First-principles data

[WF5(H2O)]/[WF5(H2O)]⁻ couple in aqueous solution by LC-ωPBE-D3(BJ)/SMD//B3LYP-D4 with no outer waters and a literature proton hydration energy (remark: the same calculation in ωB97M-V/SMD missed its lab check; the method's mean absolute error on like measurements is 0.44 V) => standard reduction potential on the SHE scale -0.07 V